[SevenNet-0+D3(BJ) (machine-learned potential)] ilmenite-type magnesium metastannate, (11-20) slab, 5.3 Å film: surface energy = 1.53 J/m²
[r2SCAN meta-GGA] MgTaNbO6 (No. 113), (001) slab, 9.2 Å film: surface energy = 2.15 J/m²